First-principles data

RbYRuH₆ [F-43m]
functional: PBEsol
remark: doubtful: the cell is unstable against strain in DFT
C11: 106.6 GPa
C12: 34.10 GPa
C44: -10.37 GPa

Pd₂Ag₂Zn [I4/mmm]
functional: HISS
density of states within about 0.2 eV of the Fermi energy: 0.190 states/eV per atom
Voigt–Reuss–Hill shear modulus: 45.37 GPa
Hill Young's modulus EH: 120.6 GPa
C11: 172.2 GPa
C12: 81.63 GPa
C13: 102.3 GPa